Relaxed structures from a DFT study of interstitial O near the interface of orthorhombic Hf0.5Zr0.5O2(100) on amorphous SiO2

They can include metastable forms and reference structures, such as a clean host or a free molecule. Learned potentials proposed many of the starting structures, and made any amorphous part.

A periodic cell (Hf25O175Si37Zr25, charge +2), relaxed in r2SCAN:
262
Lattice="11.3069 0 0 0.0483 11.343 0 0 0 25.8547" pbc="T T T"
O 0.744 1.032 0.049
O 2.901 5.916 0.124
O 6.735 1.077 0.216
O 4.959 7.536 0.181
O 9.331 1.929 0.254
O 0.383 6.856 0.273
O 7.253 8.856 0.26
O 4.891 4.085 0.377
Hf 3.38 9.009 0.75
Zr 9.128 4.141 0.946
Hf 1.107 5.02 0.99
Zr 11.287 8.785 1.021
Zr 2.445 1.871 1.098
Zr 4.695 5.772 1.312
Zr 6.817 10.69 1.313
Hf 5.977 2.814 1.391
Hf 8.281 7.415 1.397
Hf 10.441 0.704 1.475
O 2.92 10.953 1.666
O 10.932 3.653 1.813
O 6.634 6.215 1.827
O 4.291 1.724 1.917
O 1.805 8.309 1.856
O 8.735 10.854 1.86
O 7.738 3.412 2.449
O 2.056 3.491 2.477
O 9.98 8.001 2.502
O 0.933 1.181 2.563
O 8.931 5.679 2.579
O 4.155 8.096 2.591
O 5.458 10.286 2.637
O 11.063 10.303 2.61
O 3.239 5.686 2.675
O 6.545 1.194 2.786
O 0.701 6.045 2.942
O 5.305 4.14 2.983
O 7.506 8.672 2.961
O 3.009 10.891 3.079
O 9.801 1.684 3.174
Zr 2.451 7.417 3.621
Zr 0.268 2.966 3.662
Zr 7.088 5.2 3.668
Zr 9.246 9.75 3.696
Zr 4.803 0.687 3.765
Hf 10.326 6.379 3.998
Hf 5.639 8.687 3.983
Hf 8.004 1.899 4.072
Hf 3.446 4.169 4.051
Hf 1.107 11.004 4.083
O 5.813 6.607 4.445
O 3.535 2.088 4.521
O 10.3 4.304 4.53
O 1.241 8.886 4.483
O 8.083 11.156 4.563
O 9.58 8.168 5.047
O 0.468 1.397 5.108
O 7.296 3.637 5.082
O 2.762 5.892 5.134
O 5.034 10.434 5.125
O 8.48 5.915 5.224
O 3.94 8.165 5.242
O 1.694 3.633 5.255
O 10.706 10.476 5.259
O 6.182 1.366 5.361
O 4.704 4.335 5.734
O 0.198 6.593 5.714
O 6.956 8.882 5.688
O 2.464 11.15 5.671
O 9.15 2.088 5.826
Zr 2.326 1.882 6.323
Zr 9.11 4.171 6.333
Zr 4.585 6.427 6.292
Zr 0.078 8.685 6.277
Zr 6.869 10.942 6.344
Hf 8.129 7.493 6.601
Hf 3.649 9.758 6.645
Hf 10.36 0.72 6.677
Hf 5.863 2.965 6.707
Hf 1.375 5.209 6.676
O 6.442 6.293 7.112
O 1.928 8.616 7.13
O 4.151 1.803 7.224
O 10.959 4.041 7.183
O 8.693 10.895 7.204
O 0.846 1.187 7.637
O 9.899 8.015 7.649
O 3.159 5.726 7.706
O 5.416 10.296 7.725
O 7.632 3.502 7.752
O 11.046 10.275 7.833
O 8.788 5.76 7.859
O 4.285 8.053 7.865
O 6.539 1.223 8.004
O 2.006 3.461 7.96
O 7.516 8.628 8.347
O 5.244 4.021 8.444
O 0.761 6.331 8.354
O 3.064 10.889 8.371
O 9.78 1.81 8.461
Zr 6.95 5.29 8.942
Zr 2.517 7.486 8.897
Zr 9.227 9.794 8.912
Zr 4.762 0.699 9.01
Zr 0.196 2.956 8.987
Hf 10.224 6.481 9.202
Hf 1.22 10.899 9.162
Hf 5.701 8.771 9.32
Hf 7.938 1.99 9.386
Hf 3.433 4.1 9.384
O 5.692 6.681 9.695
O 1.216 8.826 9.663
O 10.323 4.423 9.849
O 3.541 2.029 10.026
O 8.288 11.329 9.998
O 0.632 1.28 10.14
O 2.731 5.883 10.278
O 9.618 8.211 10.251
O 5.114 10.516 10.338
O 7.304 3.761 10.431
O 8.421 6.035 10.419
O 10.721 10.442 10.38
O 3.89 8.268 10.56
O 6.197 1.505 10.662
O 1.613 3.6 10.659
O 0.033 6.618 11.039
O 7.031 9.009 10.967
O 4.672 4.362 11.078
O 2.249 10.896 11.111
O 9.165 2.26 11.174
Zr 9.043 4.333 11.528
Zr 4.456 6.462 11.483
Zr 0.144 8.74 11.465
Zr 2.181 1.605 11.553
Hf 10.007 0.472 11.694
Zr 6.762 11.02 11.734
Hf 8.253 7.604 11.847
Hf 1.23 5.311 11.883
Hf 5.899 3.09 12.144
O 6.398 6.44 12.171
O 1.889 8.312 12.283
Hf 3.423 9.625 12.275
O 10.873 4.037 12.547
O 0.273 1.518 12.633
O 8.488 11.169 12.638
O 3.01 5.849 12.864
O 9.902 8.225 12.89
O 3.476 0.929 12.977
O 8.786 5.862 13.019
O 10.984 10.363 12.964
O 6.081 1.307 13.178
O 7.441 3.865 13.238
O 4.63 7.802 13.2
O 5.218 10.403 13.156
O 1.888 3.291 13.316
Si 0.268 2.903 13.451
O 7.298 8.367 13.537
O 4.507 3.416 13.592
Si 6.119 7.3 13.591
Si 4.807 0.519 13.838
O 0.807 5.907 13.808
Si 10.343 9.307 14.043
O 2.685 9.873 14.141
Si 7.822 5.194 14.171
Si 3.155 3.511 14.437
Si 2.293 6.145 14.364
O 6.519 6.098 14.642
O 0.324 8.726 14.811
O 10.99 2.679 14.887
O 9.208 9.598 15.15
O 2.893 4.899 15.21
O 2.568 7.469 15.217
Si 1.887 8.941 15.19
O 4.73 0.647 15.458
O 2.856 2.346 15.518
O 8.705 4.939 15.486
O 0.325 0.256 15.952
Si 11.048 1.738 16.205
Si 4.074 1.8 16.435
O 9.544 7.31 16.403
O 5.069 3.083 16.602
Si 9.221 8.89 16.631
O 9.511 1.548 16.651
Si 9.435 5.728 16.717
O 1.802 9.573 16.693
O 10.833 4.979 17.044
Si 0.526 10.474 17.139
O 0.577 2.593 17.291
O 7.509 3 17.444
O 7.798 9.056 17.426
O 10.463 9.617 17.4
Si 6.035 3.489 17.838
O 3.617 1.371 17.937
Si 8.749 2.127 17.951
Si 11.147 3.782 18.11
O 8.634 5.534 18.083
O 6.078 5.075 18.187
O 0.789 11.318 18.489
O 9.81 3.079 18.742
O 8.188 0.88 18.793
Si 7.134 8.832 18.919
Si 7.346 5.727 18.999
O 5.538 2.642 19.128
O 5.541 9.057 19.242
O 0.799 4.313 19.272
O 7.306 7.29 19.324
Si 4.194 1.787 19.421
O 1.385 6.889 19.695
O 7.942 9.819 19.905
Si 0.361 10.954 20.002
Si 8.553 11.297 20.072
O 4.539 0.444 20.229
O 0.675 9.394 20.166
Si 1.227 5.409 20.345
O 10.126 11.208 20.299
O 7.518 4.918 20.38
O 3.294 2.639 20.486
O 3.175 8.7 20.46
Si 1.645 8.209 20.608
Si 4.775 8.764 20.662
O 1.119 0.566 21.018
O 2.635 5.058 21.045
O 7.863 0.665 21.348
O 5.107 4.35 21.294
O 5.268 7.389 21.373
Si 3.6 3.87 21.525
O 0.148 5.5 21.563
Si 6.657 4.52 21.678
Si 4.604 0.084 21.813
O 5.127 9.893 21.781
O 1.186 7.845 22.133
O 7.248 3.138 22.236
O 3.176 0.206 22.549
Si 1.626 0.644 22.531
Si 7.169 1.552 22.46
O 5.635 1.053 22.607
O 6.707 5.713 22.786
Si 0.493 6.518 22.774
Si 5.592 6.882 22.871
O 3.44 3.555 23.125
O 1.424 2.091 23.232
O 0.793 10.986 23.481
O 4.259 6.293 23.592
O 10.474 6.739 23.661
O 8.032 1.322 23.821
O 1.651 5.932 23.754
O 6.169 8.118 23.773
Si 2.548 2.752 24.226
Si 2.934 6.585 24.479
O 2.914 8.186 24.766
O 3.312 1.617 25.104
Si 0.65 10.988 25.069
Si 10.246 6.456 25.248
Si 7.922 1.898 25.293
Si 5.885 8.623 25.258
O 1.89 3.514 25.563
O 10.744 4.825 25.557
O 7.449 3.412 25.651
O 5.111 9.995 25.695
O 8.694 5.915 25.805
O 9.702 8.009 25.801
O 1.629 9.885 25.76
O 10.559 10.498 25.761

A periodic cell (Hf25O175Si37Zr25, charge -1, net moment 1 μB), relaxed in r2SCAN:
262
Lattice="11.3069 0 0 0.0483 11.343 0 0 0 25.8547" pbc="T T T"
O 9.695 7.973 0
O 11.19 10.246 0.02
O 6.738 1.06 0.141
O 2.893 5.997 0.093
O 4.944 7.655 0.22
O 7.269 8.835 0.238
O 9.316 1.875 0.269
O 0.37 6.777 0.288
O 4.891 4.11 0.373
O 2.446 10.906 0.355
Zr 9.128 4.117 0.937
Zr 2.414 1.818 0.951
Hf 1.138 4.992 0.98
Hf 3.557 9.299 1.077
Zr 11.303 8.586 1.19
Hf 5.912 2.769 1.339
Zr 4.641 5.834 1.267
Zr 6.829 10.686 1.27
Hf 10.464 0.594 1.425
Hf 8.226 7.388 1.388
O 4.259 1.579 1.743
O 8.795 10.732 1.719
O 10.928 3.693 1.82
O 6.594 6.186 1.836
O 1.877 8.416 1.851
O 0.933 1.07 2.442
O 7.683 3.308 2.405
O 2.02 3.375 2.434
O 5.316 10.05 2.392
O 3.129 5.543 2.544
O 9.906 7.914 2.546
O 8.897 5.599 2.568
O 6.48 1.007 2.72
O 4.163 7.873 2.671
O 11.029 10.22 2.669
O 0.682 6.12 2.912
O 5.277 4.038 2.982
O 7.479 8.657 2.953
O 3.011 10.696 2.984
O 9.789 1.617 3.087
Zr 4.598 0.483 3.607
Zr 0.251 2.848 3.613
Zr 7.064 5.116 3.646
Zr 2.43 7.298 3.636
Zr 9.262 9.69 3.716
Hf 7.95 1.815 4
Hf 3.421 4.058 3.967
Hf 10.296 6.304 4.008
Hf 5.642 8.554 3.985
Hf 1.257 10.865 3.964
O 3.468 1.965 4.38
O 10.335 4.245 4.52
O 5.817 6.49 4.467
O 1.249 8.78 4.461
O 8.107 11.108 4.498
O 0.5 1.275 5.016
O 7.296 3.557 5.035
O 2.789 5.759 5.013
O 9.593 8.098 5.04
O 5.06 10.32 5.016
O 1.67 3.539 5.198
O 8.483 5.839 5.216
O 6.205 1.278 5.281
O 3.963 8.048 5.315
O 10.726 10.39 5.255
O 7.004 8.829 5.635
O 9.151 2.022 5.748
O 0.214 6.554 5.678
O 2.423 11.031 5.689
O 4.647 4.17 5.763
Zr 2.296 1.773 6.25
Zr 9.08 4.082 6.31
Zr 0.095 8.664 6.27
Zr 6.873 10.877 6.293
Zr 4.601 6.265 6.37
Hf 10.367 0.649 6.61
Hf 5.818 2.767 6.635
Hf 1.322 5.131 6.595
Hf 8.168 7.479 6.586
Hf 3.655 9.681 6.627
O 4.141 1.415 6.943
O 6.514 6.374 7.088
O 1.914 8.618 7.138
O 8.727 10.809 7.127
O 10.946 3.949 7.152
O 2.939 5.894 7.492
O 0.825 1.159 7.602
O 9.924 7.992 7.649
O 5.407 10.227 7.649
O 7.5 3.511 7.713
O 8.829 5.711 7.837
O 11.05 10.259 7.83
O 6.647 1.048 7.915
O 2.069 3.401 7.935
O 4.283 7.994 7.93
O 0.706 6.252 8.338
O 7.536 8.636 8.326
O 9.736 1.815 8.405
O 4.982 4.94 8.413
O 3.062 10.816 8.406
O 5.07 2.895 8.597
Zr 4.741 0.712 8.902
Zr 0.197 2.908 8.949
Zr 7.003 5.354 8.922
Zr 2.482 7.422 8.869
Zr 9.23 9.781 8.898
Hf 10.231 6.473 9.197
Hf 1.219 10.837 9.159
Hf 7.889 1.984 9.343
Hf 5.705 8.786 9.302
Hf 3.47 3.866 9.473
O 1.181 8.772 9.646
O 10.328 4.387 9.827
O 5.842 6.769 9.787
O 8.327 11.332 9.993
O 0.599 1.226 10.124
O 3.442 1.821 10.13
O 2.773 5.818 10.23
O 5.182 10.551 10.243
O 9.609 8.202 10.255
O 7.294 3.787 10.393
O 8.442 6.034 10.421
O 10.714 10.409 10.374
O 3.9 8.247 10.594
O 6.251 1.501 10.689
O 1.61 3.543 10.658
O 0.028 6.588 11.024
O 7.038 9.02 10.977
O 9.139 2.259 11.139
O 4.684 4.285 11.116
O 2.171 10.782 11.194
Zr 4.474 6.433 11.442
Zr 9.051 4.319 11.488
Zr 0.152 8.715 11.46
Hf 9.949 0.45 11.65
Zr 2.113 1.489 11.609
Zr 6.731 11.004 11.706
Hf 1.25 5.293 11.834
Hf 8.231 7.606 11.85
Hf 5.937 3.058 12.154
O 6.397 6.371 12.2
O 1.826 8.218 12.338
Hf 3.345 9.5 12.348
O 10.87 4.036 12.513
O 0.19 1.516 12.65
O 8.456 11.166 12.633
O 3.017 5.818 12.838
O 9.888 8.22 12.894
O 8.792 5.841 13.011
O 10.969 10.371 12.954
O 3.417 0.929 13.053
O 5.169 10.38 13.121
O 6.048 1.274 13.184
O 4.619 7.737 13.222
O 1.884 3.257 13.296
O 7.48 3.821 13.27
Si 0.255 2.918 13.427
O 4.528 3.395 13.611
Si 6.113 7.241 13.604
O 7.289 8.302 13.565
Si 4.773 0.484 13.829
O 0.802 5.848 13.775
Si 10.328 9.322 14.021
Si 7.839 5.178 14.164
O 2.712 9.851 14.227
Si 2.277 6.126 14.325
Si 3.153 3.5 14.403
O 6.513 6.035 14.662
O 0.285 8.751 14.843
O 11.032 2.749 14.897
O 9.19 9.635 15.133
O 2.888 4.887 15.183
O 2.501 7.431 15.232
Si 1.857 8.924 15.212
O 4.749 0.651 15.46
O 2.849 2.353 15.515
O 8.728 4.993 15.502
O 0.365 0.311 15.961
Si 11.075 1.79 16.193
Si 4.092 1.825 16.397
O 9.517 7.378 16.467
O 9.524 1.589 16.603
O 5.059 3.139 16.561
Si 9.202 8.969 16.621
Si 9.425 5.788 16.738
O 1.761 9.553 16.731
O 10.826 5.042 17.079
Si 0.53 10.519 17.143
O 0.561 2.644 17.316
O 7.505 3.072 17.345
O 7.772 9.164 17.416
O 10.426 9.723 17.398
Si 6.041 3.574 17.768
O 3.664 1.403 17.911
Si 8.718 2.172 17.868
Si 11.104 3.821 18.124
O 8.637 5.574 18.119
O 6.093 5.152 18.157
O 0.766 0.042 18.488
O 8.119 0.925 18.687
O 9.754 3.103 18.712
Si 7.074 8.92 18.886
Si 7.336 5.81 19.006
O 5.57 2.744 19.073
O 5.463 9.075 19.18
O 0.699 4.322 19.34
O 7.305 7.384 19.285
Si 4.256 1.851 19.371
O 1.308 6.902 19.676
O 7.801 9.945 19.904
Si 8.456 0.048 19.994
O 0.603 9.388 20.005
Si 0.324 10.962 19.969
O 4.717 0.533 20.158
O 10.074 11.219 20.163
O 3.302 2.665 20.417
O 7.475 5.064 20.427
Si 1.179 5.441 20.368
O 3.104 8.723 20.441
Si 1.56 8.243 20.557
Si 4.712 8.798 20.615
O 2.639 5.107 20.939
O 1.02 0.443 21.122
O 5.086 4.373 21.219
O 7.95 0.874 21.26
O 5.241 7.446 21.335
Si 3.575 3.915 21.452
O 0.174 5.54 21.637
Si 4.697 0.16 21.739
Si 6.593 4.618 21.703
O 5.095 9.936 21.709
O 1.023 7.973 22.065
O 7.227 3.253 22.263
O 3.267 0.399 22.384
Si 7.237 1.658 22.44
Si 1.697 0.654 22.562
O 5.741 1.064 22.576
O 6.525 5.771 22.84
Si 0.441 6.64 22.809
Si 5.49 7.024 22.885
O 3.381 3.679 23.046
O 1.403 2.139 23.138
O 4.101 6.686 23.614
O 10.396 6.768 23.672
O 6.186 8.222 23.743
O 1.214 10.919 23.657
O 8.109 1.389 23.778
O 1.628 6.233 23.802
Si 2.508 2.849 24.142
Si 2.834 6.959 24.627
O 3.304 1.714 24.95
O 2.676 8.485 25.127
Si 5.882 8.68 25.248
Si 1.136 11.082 25.25
Si 7.938 1.898 25.279
Si 10.206 6.431 25.267
O 1.877 3.575 25.499
O 10.703 4.796 25.521
O 7.447 3.401 25.619
O 5.214 10.108 25.622
O 0.587 1.208 25.766
O 8.647 5.889 25.8

A periodic cell (Hf25O175Si37Zr25, net moment 2 μB), relaxed in r2SCAN:
262
Lattice="11.3069 0 0 0.0483 11.343 0 0 0 25.8547" pbc="T T T"
O 11.196 10.264 0.022
O 6.742 1.068 0.142
O 2.889 6.006 0.111
O 4.944 7.666 0.222
O 7.27 8.84 0.236
O 9.319 1.881 0.272
O 0.364 6.783 0.292
O 4.889 4.111 0.388
O 2.454 10.915 0.36
Zr 2.429 1.833 0.941
Zr 9.127 4.126 0.922
Hf 1.129 4.993 0.95
Hf 3.56 9.298 1.062
Zr 11.313 8.599 1.179
Hf 5.924 2.772 1.34
Zr 4.647 5.843 1.262
Zr 6.834 10.691 1.261
Hf 10.478 0.601 1.415
Hf 8.236 7.401 1.381
O 8.805 10.738 1.722
O 4.264 1.589 1.76
O 10.931 3.699 1.813
O 6.6 6.195 1.835
O 1.879 8.427 1.865
O 0.944 1.086 2.447
O 7.698 3.317 2.402
O 2.038 3.395 2.437
O 5.326 10.068 2.395
O 9.92 7.925 2.541
O 3.174 5.562 2.578
O 8.907 5.61 2.561
O 6.494 1.014 2.718
O 4.168 7.897 2.673
O 11.048 10.231 2.673
O 0.701 6.123 2.919
O 5.298 4.029 3.003
O 7.49 8.665 2.957
O 3.018 10.716 3
O 9.805 1.623 3.09
Zr 4.604 0.495 3.605
Zr 0.266 2.864 3.589
Zr 7.069 5.133 3.635
Zr 2.44 7.307 3.635
Zr 9.274 9.701 3.703
Hf 7.971 1.814 3.977
Hf 3.443 4.077 3.98
Hf 10.305 6.316 3.992
Hf 5.649 8.565 3.979
Hf 1.27 10.88 3.969
O 3.496 1.986 4.431
O 10.34 4.251 4.519
O 5.826 6.505 4.468
O 1.278 8.805 4.485
O 8.122 11.114 4.505
O 0.508 1.295 5.022
O 7.311 3.557 5.028
O 2.797 5.771 5.036
O 9.603 8.11 5.036
O 5.065 10.328 5.024
O 1.667 3.561 5.193
O 8.492 5.846 5.204
O 6.201 1.267 5.264
O 3.972 8.056 5.32
O 10.739 10.402 5.258
O 7.007 8.836 5.644
O 0.214 6.567 5.679
O 2.471 11.09 5.707
O 9.144 2.025 5.756
O 4.683 4.206 5.789
Zr 2.237 1.824 6.247
Zr 9.108 4.093 6.286
Zr 0.096 8.671 6.27
Zr 6.88 10.872 6.288
Zr 4.609 6.288 6.386
Hf 10.356 0.644 6.607
Hf 5.896 2.784 6.564
Hf 1.32 5.152 6.595
Hf 8.175 7.479 6.574
Hf 3.655 9.682 6.623
O 4.162 1.531 7.008
O 10.953 3.943 7.148
O 6.536 6.361 7.08
O 8.724 10.806 7.136
O 1.92 8.632 7.15
O 2.941 5.875 7.516
O 0.809 1.162 7.599
O 7.485 3.522 7.721
O 9.922 7.997 7.653
O 5.401 10.245 7.659
O 8.86 5.704 7.818
O 11.05 10.259 7.833
O 6.644 1.071 7.908
O 2.049 3.395 7.93
O 4.289 7.993 7.927
O 0.705 6.258 8.341
O 7.529 8.621 8.332
O 9.732 1.808 8.41
O 4.923 2.869 8.446
O 3.071 10.848 8.407
O 4.989 5.033 8.514
Zr 4.762 0.694 8.95
Zr 7.055 5.338 8.904
Zr 2.482 7.426 8.876
Zr 9.235 9.77 8.901
Zr 0.182 2.904 8.953
Hf 10.234 6.475 9.202
Hf 1.223 10.833 9.159
Hf 7.906 1.96 9.347
Hf 5.701 8.778 9.297
Hf 3.402 3.905 9.489
O 1.175 8.768 9.648
O 10.306 4.378 9.826
O 5.804 6.711 9.764
O 8.305 11.314 9.993
O 0.608 1.224 10.118
O 3.444 1.846 10.142
O 2.739 5.824 10.252
O 9.606 8.201 10.261
O 5.167 10.524 10.264
O 7.284 3.767 10.376
O 8.429 6.032 10.411
O 10.71 10.41 10.376
O 6.21 1.491 10.646
O 3.905 8.227 10.584
O 1.589 3.555 10.651
O 11.313 6.58 11.035
O 7.02 8.988 10.969
O 4.657 4.263 11.105
O 9.124 2.24 11.152
O 2.167 10.773 11.191
Zr 9.037 4.304 11.492
Zr 4.442 6.419 11.465
Zr 0.153 8.713 11.469
Zr 2.115 1.476 11.614
Hf 9.95 0.433 11.668
Zr 6.73 10.983 11.706
Hf 1.225 5.294 11.862
Hf 8.238 7.599 11.86
Hf 5.914 3.047 12.152
O 6.38 6.385 12.174
O 1.834 8.199 12.321
Hf 3.345 9.496 12.359
O 10.856 4.022 12.52
O 0.187 1.505 12.644
O 8.451 11.13 12.63
O 3.007 5.797 12.858
O 9.893 8.208 12.901
O 3.423 0.896 13.044
O 8.774 5.829 13
O 10.971 10.357 12.96
O 5.182 10.361 13.126
O 6.048 1.258 13.156
O 4.606 7.733 13.22
O 1.876 3.242 13.295
O 7.461 3.816 13.255
Si 0.246 2.901 13.435
O 4.515 3.375 13.603
Si 6.105 7.241 13.594
O 7.286 8.296 13.561
Si 4.781 0.467 13.828
O 0.793 5.839 13.797
Si 10.334 9.307 14.035
Si 7.824 5.168 14.162
O 2.711 9.831 14.226
Si 3.145 3.477 14.41
Si 2.271 6.105 14.351
O 6.491 6.023 14.637
O 0.296 8.728 14.838
O 11.022 2.724 14.9
O 9.197 9.626 15.14
O 2.879 4.859 15.196
O 2.511 7.415 15.242
Si 1.863 8.906 15.223
O 4.766 0.646 15.453
O 2.849 2.319 15.509
O 8.713 4.99 15.494
O 0.365 0.293 15.966
Si 11.066 1.768 16.203
Si 4.098 1.811 16.398
O 9.518 7.367 16.456
O 9.515 1.564 16.606
O 5.048 3.137 16.552
Si 9.206 8.957 16.631
Si 9.42 5.778 16.735
O 1.769 9.538 16.733
O 10.816 5.021 17.063
Si 0.538 10.504 17.151
O 0.551 2.629 17.32
O 7.497 3.067 17.319
O 7.778 9.153 17.423
O 10.437 9.702 17.402
Si 6.038 3.574 17.757
O 3.675 1.384 17.909
Si 8.7 2.162 17.861
Si 11.09 3.809 18.121
O 6.094 5.152 18.147
O 8.635 5.572 18.116
O 0.789 0.02 18.494
O 8.084 0.926 18.683
O 9.736 3.094 18.703
Si 7.075 8.914 18.893
Si 7.333 5.805 19.006
O 5.57 2.745 19.063
O 5.463 9.072 19.18
O 0.677 4.32 19.337
O 7.304 7.378 19.293
Si 4.263 1.845 19.368
O 1.289 6.901 19.673
O 7.801 9.943 19.909
Si 8.446 0.051 19.987
O 0.574 9.382 20.034
Si 0.317 10.959 19.971
O 10.069 11.242 20.126
O 4.735 0.536 20.162
O 3.301 2.659 20.406
O 7.474 5.053 20.423
Si 1.166 5.438 20.362
O 3.093 8.726 20.414
Si 1.554 8.24 20.553
Si 4.699 8.795 20.607
O 2.63 5.102 20.926
O 1.007 0.443 21.126
O 5.08 4.377 21.204
O 7.956 0.875 21.26
O 5.218 7.44 21.333
Si 3.572 3.914 21.434
O 0.174 5.534 21.643
Si 4.7 0.154 21.74
Si 6.585 4.614 21.696
O 5.074 9.927 21.71
O 1.054 7.959 22.074
O 7.208 3.248 22.268
O 3.268 0.412 22.378
Si 7.236 1.653 22.439
Si 1.698 0.656 22.555
O 5.749 1.041 22.59
O 6.514 5.768 22.834
Si 0.448 6.634 22.808
Si 5.482 7.021 22.879
O 3.383 3.681 23.033
O 1.403 2.138 23.142
O 4.098 6.689 23.627
O 10.401 6.78 23.668
O 6.184 8.219 23.738
O 1.225 10.921 23.658
O 8.117 1.393 23.776
O 1.62 6.221 23.823
Si 2.514 2.853 24.128
Si 2.829 6.957 24.631
O 3.315 1.728 24.951
O 2.665 8.483 25.139
Si 5.885 8.685 25.239
Si 1.148 11.094 25.247
Si 7.943 1.902 25.273
Si 10.204 6.446 25.258
O 1.881 3.583 25.488
O 10.702 4.804 25.512
O 7.45 3.407 25.619
O 5.218 10.113 25.62
O 0.6 1.22 25.769
O 8.649 5.902 25.795
O 9.698 7.987 25.85
